Compound; System; Method; Remark; Zero-field splitting D (spin-spin part only) [MHz]; Size of the zero-field splitting E (spin-spin part only) [MHz]
zinc-blende carborundum; Mg_Si defect, 3C polytype, q = +1, S = 3/2, ~Td; hybrid DFT (HSE06); "such values missed their lab check; not corrected for spin contamination; values under 150 MHz may be the supercell's"; 0.00; 0.00